{"formula": "bare Co(0001)", "case": "Cl atom (bonded to 3 Co of the surface; one of 2 alike) of reacted MoOCl4 (split into Cl2MoO (on Co) and 2 × Cl (on Co)), coverage 1.19 per nm²", "xc": "r2SCAN+rVV10", "remark": "other products may be lower", "shortest Cl–Co bond length to the surface [Å]": 2.32, "max. Cl-Co bond length (adsorbate-substrate) [Å]": 2.35, "perpendicular height above the outermost heavy atom of the adsorbate-free substrate [Å]": 1.9}
{"formula": "cubic Ir", "sg": "Fm-3m, no. 225", "case": "freestanding 0.82-nm-diameter nanowire oriented along the [110] direction, 10 atoms per repeat", "xc": "r2SCAN", "remark": "this method missed its lab check on elements' work functions; magnetic here, unlike the bulk, perhaps spuriously", "electron work function [eV]": 5.23}